Formula, Space group, Case, Functional, Remark, Result
HfZrO4, Pc, "N on O's site next to Si on Hf's site, polar orthorhombic phase, Hf and Zr in alternate (001) planes, charge +2, spin 1/2, on the O site with 2 Hf and 2 Zr at a mean 2.19 Å, about C1 symmetry, nucleus: Zr with 6 O at 2.00 to 2.17 Å and 1 N at 2.39 Å, 2.39 Å from the atom with the most spin", r²SCAN on HSE06 geometries, the isotropic part lacks core polarization; in a test radical the isotropic part was over 25% off the all-electron value, "b(⁹¹Zr) (axial hf coupling, A∥ = a + 2b) 0.39 MHz"
pristine (100) face of TiC, -, "ordered monolayer of the thiol C18H38S (R-SH → RS* + ½ H2, R = octadecyl), 4.29 molecules per nm², 2 per cell", rev-vdW-DF2, this kind of calculation missed its lab check, "monolayer height, measured from the uncoated surface's highest atom to the molecules' highest atom with H omitted 18.3 Å"
hexagonal germanium(IV) oxide, -, "H-Al pair (H_i–Al_Ge), charge 0, atom: O with 1 Ge at 1.71 Å and 1 Al at 1.73 Å, 1.7 Å from the defect", PBEsol ΔSCF on r²SCAN geometries, such values missed their lab check, O 1s core-electron binding energy shift (ΔCEBE) relative to the pristine lattice -0.82 eV
a-Ga-Zn-O (cation ratio Ga:Zn = 1:2), -, "Zn atom (bonded to 5 O; 3.47 Å from the defect) at an O vacancy holding one H (charge -1; as H on metal; the missing O was bonded to 1 Ga and 2 Zn; nearest metals Zn at 1.3 Å, Zn at 2.0 Å, Ga at 2.7 Å, Ga at 3.2 Å and Ga at 3.4 Å)", HSE06 on r²SCAN geometries, "such values missed their lab check; a learned potential made the glass; metals trap two of the electrons, and in HSE06 such forms are almost never as stable as charge +1", electric quadrupole interaction constant C_Q(⁶⁷Zn) -24.9 MHz
bulk Ni, Fm-3m, etch reaction Ni(s) + CH3COOH(g) → Ni(CH3COO)(g) + 0.5 H2(g), rev-vdW-DF2//r²SCAN+rVV10, only r2SCAN+rVV10 has a lab check's verdict, total reaction energy per atom removed 3.35 eV
HfHNF on Hf/N-terminated HfN(100), -, -, rev-vdW-DF2, -, "d_min(Hf–N), adsorbate Hf to surface N 2.09 Å; d_min(Hf_ads-Hf_surf) 2.99 Å; d_min(F–Hf), adsorbate F to surface Hf 2.21 Å; d_min(H–Hf), adsorbate H to surface Hf 2.07 Å; d_min(N–Hf), adsorbate N to surface Hf 2.02 Å; Hf–F bond length in the adsorbate 2.11 Å"
a-In-Zn-O (cation ratio In:Zn = 1:3), -, "Zn atom (with a share of the trapped electrons; neighbours O at 1.97, 2.19 and 2.20 Å; nearest metal Zn at 2.45 Å; 2.84 Å from the defect) at interstitial H (charge -1; as a hydroxyl; nearest metals Zn at 2.5 Å, Zn at 2.6 Å, Zn at 2.7 Å, Zn at 2.7 Å and Zn at 2.8 Å)", r²SCAN ΔSCF, "not checked against measurements; a learned potential made the glass; it may ionize in a larger cell; metals trap two of the electrons, and in HSE06 such forms are almost never as stable as charge +1; includes a lasting rearrangement of the glass; without the cell's charged background, about 0.2 eV higher per unit of positive charge", "Zn 2p chemical shift in binding energy, referenced to the average of all Zn sites in the defect-free film 0.44 eV"
neutral aqueous hydrolysis of GaCl2(H2O)–AsH2 (a cluster mimicking GaAs) at the Ga–As bond, -, "3 further explicit waters, in pure water, hydrolysis", r²SCAN-D4/SMD//B3LYP-D4, "this method missed its lab check; in ωB97M-V/SMD it lies below a neighboring minimum, so is no barrier from that side; includes the metal's uptake of water; the metal may hold too few waters", Gibbs energy of the Ga–As cleavage transition state (TS2) at 25 °C measured from the reactants at infinite separation 23.4 kJ/mol
diffusion of the pair of substitutional Mg and a vacancy on Si sites along the (114)[1-10] symmetric tilt grain boundary in C11b MoSi2, -, -, DFT (r2SCAN), not checked against measurements, "barrier height for diffusive migration along [1-10] 2.56 eV; barrier height for diffusive migration along [22-1] 4.86 eV; minimum migration barrier over directions, relative to the bulk value 1.70 eV"
ordered In0.75Al0.25As, P-43m, "Ir at the Al position, an ordered alloy", DD-RSH-CAM, -, "closest iridium–arsenic distance, charge state +2 2.36 Å; Ir displacement from the ideal lattice site, charge state +2 0.01 Å; closest iridium–arsenic distance, charge state +1 2.38 Å; Ir displacement from the ideal lattice site, charge state +1 0.09 Å; closest iridium–arsenic distance, charge state -1 2.43 Å; Ir displacement from the ideal lattice site, charge state -1 0.01 Å"
a-In-Ga-O (cation ratio In:Ga = 1:2), -, "O atom (neighbours Ga at 1.85 Å (which has 4 O), Ga at 1.87 Å (4 O), In at 2.28 Å (6 O); 2.34 Å from the defect) at an O vacancy holding one H (charge +1; as H on metal; the missing O was bonded to 1 In and 2 Ga; nearest metals Ga at 1.9 Å, In at 2.3 Å, Ga at 2.5 Å, Ga at 2.8 Å and Ga at 3.5 Å)", HSE06 ΔSCF on r²SCAN geometries, "not checked against measurements; a learned potential made the glass; without the cell's charged background, about 0.2 eV higher per unit of positive charge", "O 1s chemical shift in binding energy, referenced to the average of all O sites in the defect-free film 0.05 eV"
a-SiO2 with 4.1 F atoms/nm², -, "etch step (*O)2SiF2 + CF4(g) → (*O)SiF3 + *OCF3 (CF4 breaking the Si-O back bond; once the site has reacted with 1 HF), at the Si that starts bonded to F at 1.56, F at 1.57, O at 1.60 and O at 1.60 Å, whose 1.60 Å bond breaks, 1.45 nm² cell", transition-state theory on rev-vdW-DF2//r²SCAN+rVV10, "r2SCAN+rVV10 missed its lab check on barriers; one patch of a glass that a learned potential made; one site of one small amorphous model; the surface is metastable, as it has a lower form", log₁₀ of the barrier-crossing rate (s⁻¹ per free site) from the gas phase at 25 °C and 1 Torr -46.6; log₁₀ of the barrier-crossing rate (s⁻¹ per free site) from the gas phase at 250 °C and 1 Torr -25.8; log₁₀ of the barrier-crossing rate (s⁻¹ per free site) from the gas phase at 600 °C and 1 Torr -14.6; log10 of the rate constant in s⁻¹ for passage from the adsorbed state through the TS at 25 °C -39.2; log10 of the rate constant in s⁻¹ for passage from the adsorbed state through the TS at 250 °C -17.3
YAG (yttrium aluminium garnet), -, "Rh at the Al position, on the 16a site with 6 O neighbours at a mean 1.92 Å, with the pure elements as reservoirs", hybrid DFT (HSE06), a hybrid suits this metal reservoir poorly; not checked against measurements, "formation energy (charge -2, Fermi level at VBM) 16.21 eV"
CH3CH2O on acac-precovered Mo(110) (2.3 acac/nm²), -, "1.75 nm² cell, acac: acetylacetonate", RPBE//rev-vdW-DF2, the same calculation in rev-vdW-DF2 missed its lab check on clean surfaces; the layer has a lower arrangement that the search missed, "reaction energy to form it from the gases CH4, H2O and H2 1.46 eV"
one phosphorus atom on free-standing monolayer hexagonal BN with a B monovacancy whose 3 surrounding atoms are replaced by O, -, where it lands, r²SCAN+rVV10, -, out-of-plane distance from the sheet's midplane 3.06 Å; Bader charge on P 0.01 e; μ_P (PAW sphere) 1.23 Bohr magnetons; shortest guest–sheet P–O distance 3.40 Å; shortest guest–sheet P–B distance 3.83 Å; greatest distance by which a membrane atom is displaced 0.06 Å
adsorbate-free Ru(0001), -, "band of the C-O stretch of O bonded to C and Ru (the lower in wavenumber of 2 such; one mode per cell) at the reacting site after the step W(CO)6 → W(CO)5* + CO*, 1.0 nm² cell", rev-vdW-DF2, not checked against measurements; the product may have lower forms, infrared band strength per cell for out-of-plane polarisation 2.4 km/mol
reaction AlH3(N(CH3)3)* → AlH3* + N(CH3)3* on Al/Co-terminated CoAl(110) precovered with 14.3 Al per nm², -, 0.91 nm² cell, harmonic transition-state theory on r²SCAN+rVV10//rev-vdW-DF2, "the same calculation in rev-vdW-DF2 missed its lab check on clean surfaces' barriers; the slab's lower magnetic state isn't used; may be too fast, as any rise to the separated fragments isn't counted", log10 of the forward rate constant in s⁻¹ at 200 °C 5.3; log10 of the forward rate constant in s⁻¹ at 300 °C 6.8; log10 of the forward rate constant in s⁻¹ at 400 °C 8.0; log₁₀ of the surface reaction probability per collision from the gas phase at 300 °C 0.0
product complex for the gas-phase ligand-exchange reaction TaHBr4 + AlH3 → TaH2Br3 + AlH2Br, -, singlet, ωB97X-D3(BJ), -, "S − ΣS(free reactants) at 298 K, 1 bar -149.3 J/(mol K); r_Ta–Al (extra reactant–reactant bond) 2.77 Å; Mayer bond order (MBO) of the additional Ta–Al bond linking the reactants 0.49; r_Ta–H (extra reactant–reactant bond) 1.87 Å; Mayer bond order (MBO) of the additional Ta–H bond linking the reactants 0.51; Σq_Hirshfeld (atoms of reactant 1) -0.06 e"
scandium trialuminide (Al3Sc), Pm-3m, "randomly placed Ti atoms on Sc sites, 12.0 per 100 lattice sites, or 48% of the Sc sites", r²SCAN on PBEsol geometries, -, "electronic density of states at the Fermi energy, N(EF) 0.34 states/(eV atom)"
amorphous Si3N4 terminated with 4.3 F atoms and 4.3 NH groups per nm², -, "etch step (*N)2(*NH)SiF + COF2(g) → (*N)2SiF2 + *NH(COF) (COF2 breaking the Si-N back bond (to *NH)), at the Si that starts bonded to F at 1.59, N at 1.69, N at 1.80 and N at 1.84 Å, whose 1.69 Å bond breaks, 1.16 nm² cell", transition-state theory on RPBE//r²SCAN+rVV10, "r2SCAN+rVV10 missed its lab check on barriers; its edge-sharing tetrahedra may be unusually reactive; one patch of a glass that a learned potential made; one site of one small amorphous model; the path runs on past a lower adduct; the surface is metastable, as it has a lower form", log₁₀ of the barrier-crossing rate (s⁻¹ per free site) from the gas phase at 25 °C and 1 Torr -39.6; log₁₀ of the barrier-crossing rate (s⁻¹ per free site) from the gas phase at 250 °C and 1 Torr -22.4; log₁₀ of the barrier-crossing rate (s⁻¹ per free site) from the gas phase at 600 °C and 1 Torr -13.2
ZrF2* → ZrF* + F* step on Al-terminated D0₂₃-ZrAl3(110), -, -, rev-vdW-DF2, this method puts whole depositions too far uphill, "energy change of the surface reaction, each species adsorbed on its own 0.15 eV"
a-In-Zn-O (cation ratio In:Zn = 1:2), -, "O atom (bonded to 2 In and 2 Zn; 3.98 Å from the defect) at interstitial H (charge -1; as a hydroxyl; nearest metals Zn at 2.3 Å, Zn at 2.5 Å, In at 2.6 Å, In at 2.6 Å and In at 2.8 Å)", DFT (r2SCAN), "not checked against measurements; a learned potential made the glass; it may ionize in a larger cell; metals trap two of the electrons, and in HSE06 such forms are almost never as stable as charge +1; includes a lasting rearrangement of the glass; without the cell's charged background, about 0.2 eV higher per unit of positive charge; with the core hole its sign may differ", "O 1s binding energy shift without final-state effects, relative to the O average in the defect-free film 0.04 eV; initial-state chemical shift of the O 1s XPS binding energy from the same atom's defect-free value 0.13 eV"
the gas-phase dissociative electron attachment e⁻ + Hf(NHtBu)(OMe)3 → Hf(OMe)3⁻ + NHtBu, -, -, PBE0-D3(BJ)//ωB97X-D3(BJ), not checked against measurements, 0 K thermochemical threshold energy 3.87 eV
missing oxygen atom near the interface of o-HfO2(100) on a-SiO2, -, "0.6 Å into the amorphous SiO2 from interface 1, total charge +1, reaction: H in the O vacancy → the vacancy + H on a nearby anion", HSE06 + transition-state theory with a kT/h prefactor, one path at one site in one model; not checked against measurements, log10 of the ZPE-corrected forward rate constant in s⁻¹ at 125 °C -16.1; log10 of the ZPE-corrected forward rate constant in s⁻¹ at 400 °C -4.0; zero-point-corrected log10 of the reverse reaction rate in s⁻¹ at 125 °C 7.9; zero-point-corrected log10 of the reverse reaction rate in s⁻¹ at 400 °C 10.2
antipolar orthorhombic ZrO2 (Pbca) with 1.56% C substitution on the anion sublattice and 1.56% compensating vacancies on the O sublattice, -, "stress-free, Zr32CO62 cell", DFT (PBEsol), not checked against measurements, smallest pseudocubic lattice constant 5.029 Å; middle pseudocubic lattice parameter 5.094 Å; maximum pseudocubic lattice parameter 5.249 Å
α-aluminum(III) oxide, R-3c, "Si-Ca pair (Si_Al–Ca_Al), charge +2, spin 1, about C1 symmetry, nucleus: O with 3 Al at 1.86 to 1.94 Å, 1 O at 2.13 Å and 1 Ca at 2.14 Å, 5.82 Å from the atom with the most spin", hybrid DFT (HSE06), -, principal component of A(¹⁷O) with the smallest absolute value 1.80 MHz; ¹⁷O HFC principal value Aii (second largest in magnitude) 1.98 MHz; ¹⁷O principal hyperfine coupling constant (largest in magnitude) -106 MHz; core correction A1c to the ¹⁷O Fermi-contact hyperfine coupling 29.9 MHz
breaking of the silicon-silicon bond in Si(SiH3)F2-SiH3 (a molecular model of silicon) by the F⁻ ion in water, -, "4 further explicit waters, etchant at 1 mol/L, associative path", PBE0-D3(BJ)/SMD//B3LYP-D4, this method missed its lab check, "Gibbs free energy of association of the separated reactants into the reactant complex at 25 °C 31.0 kJ/mol; Gibbs free energy of the first intermediate (adduct) relative to the separated reactants at 25 °C -8.1 kJ/mol; relative Gibbs energy ΔG of INT2 (bond cleaved, incoming group bound to the central atom, 25 °C, separated reactants as zero) 56.8 kJ/mol; relative Gibbs energy of transition state 3 (Si-O formation and 2 H transfers, separated reactants = 0, 25 °C) 52.8 kJ/mol; product-complex free energy at 25 °C, referenced to the free reactants -109.3 kJ/mol"
amorphous indium gallium zinc oxide with an atomic ratio of In:Ga:Zn = 1:3:2, -, "O atom (bonded to 1 In, 1 Ga and 1 Zn; 2.83 Å from the defect) at an O vacancy with one H 3.8 Å away (charge -1; as H on metal; the missing O was bonded to 3 Ga; the metals nearest to the vacant site are Ga at 1.4 Å, In at 2.1 Å, Zn at 2.4 Å, Ga at 3.3 Å and Ga at 3.4 Å)", DFT (r2SCAN), "not checked against measurements; a learned potential made the glass; metals trap two of the electrons, and in HSE06 such forms are almost never as stable as charge +1; without the cell's charged background, about 0.2 eV higher per unit of positive charge; with the core hole its sign may differ", "O 1s binding energy shift without final-state effects, relative to the O average in the defect-free film -0.37 eV; initial-state chemical shift of the O 1s XPS binding energy from the same atom's defect-free value -0.20 eV"
Ir(hfac)(CO)2 adsorbed on Ir(111) precovered with 5.6 CO per nm², -, "1.61 nm² cell, hfac: hexafluoroacetylacetonate", rev-vdW-DF2, -, largest C-C bond length inside the adsorbate 1.55 Å; max. C-F bond length (adsorbate) 1.36 Å
aluminium (Al), Fm-3m, "Cu-O pair (Cu on Al's site and interstitial O), 108-site supercell, 2.17 Å apart, sharing no host neighbours, O beside 3 Al", RPBE on rescaled r²SCAN geometries, not checked against measurements, binding energy of the complex (positive if association is favoured) -0.278 eV
transition state of the gas-phase ligand exchange TaH3Cp2 + SiH3N(CH3)2 → TaH2(N(CH3)2)Cp2 + SiH4, -, singlet path, ωB97X-D3(BJ), -, Ta···H separation in the bond undergoing cleavage 2.33 Å; Mayer bond order for the Ta-H bond being cleaved 0.21; Si···N separation in the bond undergoing cleavage 2.01 Å; Mayer bond order for the Si-N bond being cleaved 0.52; Ta-N distance (forming bond) 2.37 Å; Mayer bond order of the developing tantalum–nitrogen bond 0.47
oxygen vacancy (V_O) in amorphous indium tantalum oxide with In:Ta = 5:1, -, mean over sites, HISS, "a learned potential made the glass; not checked against measurements; single trapped electrons weren't searched, and may be lower in hybrids; some of its traps are shallow in r2SCAN, and may ionise in a larger cell; at some sites another trap is over 1 eV lower", "(0/+2) transition level below the conduction band -0.09 eV; trap depth below EC of the (+2/0) level, after any downhill migration hop in each charge state -0.12 eV"